Computed values

With HSE06, we obtain for a complex of oxygen in an interstitial position and a substitutional indium atom (O(i)–In(Si)) in silicon-I (charge 0, spin 1/2, about Cs symmetry, nucleus: Si with 4 Si at 2.35 to 2.36 Å, 5.82 Å from the atom with the most spin) (remark: the isotropic part lacks core polarization) a ²⁹Si isotropic hyperfine coupling constant of -18.1 MHz and an anisotropic ²⁹Si hyperfine constant b (A∥ = a + 2b) of -5.18 MHz.